DFT results

1. Cs2RbScF6, (110) film, about 13 Å thick (on the ordered crystal's own axes), with Br for the outermost F: LDA ionization energy 5.09 eV
2. ordered Si0.5Sn0.5(001) slab (P4322), H-capped slab of thickness 8.9 Å: PBEsol ionization energy 4.94 eV
3. InSiTeS2, atomically thin sheet: r2SCAN ionization energy 6.11 eV
4. Sn2NiF6 (P-3), (10-10) surface, 10.1 Å film: r2SCAN ionization energy 6.30 eV
5. ZnInAsTe(11-20) slab (R3m), 10.7 Å slab: LDA ionization energy 5.16 eV
6. Sr2Zn3O5, (010)-oriented slab, roughly 8 angstroms thick, using the ordered phase's crystallographic axes, outermost zinc atoms replaced by mercury: vdW-DF3-opt1 ionization energy 4.78 eV
7. RbSrSb (P4/nmm), (100) surface, 8.4 Å film: PBEsol ionization energy 3.27 eV
8. yttrium tantalate(100) slab (Pmn21), 5.3 Å slab: r2SCAN ionization energy 6.30 eV
9. ordered Cd0.8Zn0.2S0.8Te0.2(11-20) slab (R3m), 8.3 Å slab: HISS+SOC ionization energy 6.22 eV
10. dittmarite-type KH2MnPO5(100) slab, 8.5 Å slab: r2SCAN (remark: not the ground state) ionization energy 4.81 eV
11. HfZrS3Se (C2/m), sheet, 3 layers: HSEsol ionization energy 6.65 eV
12. SrB2C2(100) slab (P4/mbm), 10.8 Å slab: PBEsol ionization energy 4.24 eV
13. Rb3RhH6(110) slab (Fm-3m), 9.1 Å slab: MS0 ionization energy 3.89 eV
14. CsHg2GaTe4(001) slab (I222), 18.9 Å slab: PBEsol ionization energy 5.29 eV
15. YAgS2 (P-421m), (001) surface, 16.3 Å film: r2SCAN ionization energy 5.37 eV
16. LuYO4 (Cm), (010) surface, 3.6 Å film: r2SCAN ionization energy 4.95 eV
17. RbKS(001) slab (Pnma), 9.4 Å slab: r²SCAN+D4+SOC ionization energy 2.97 eV
18. In2ZrI6 (R-3), sheet, 3 layers: LDA ionization energy 5.62 eV
19. TaWReS6 (Cm), atomically thin sheet, 1 layer thick: LDA ionization energy 5.93 eV
20. zinc selenide(11-20) slab (R3m), 4.0 Å slab: LDA ionization energy 6.03 eV; vs measured: ZnSe (phase not stated): ionisation energy 6.82 eV (photothreshold)
21. triuranium octoxide(100) slab (Cmmm), 3.5 Å slab: HSE06 ionization energy 6.10 eV
22. cadmium telluride(001) slab (Pnma), 7.7 Å slab: HSE06 (remark: doubtful: the cells may differ in a second way, such as a distortion that only some of them made, so their differences needn't come from the stated change) ionization energy 5.99 eV; vs measured: CdTe (F-43m): ionisation energy 5.78 eV
23. germanium phosphide (R3m), atomically thin sheet, 2L: r²SCAN+D3(BJ) (remark: doubtful) ionization energy 5.38 eV
24. LiMnF4(010) slab (P21/c), 9.3 Å slab: r²SCAN+rVV10 ionization energy 7.25 eV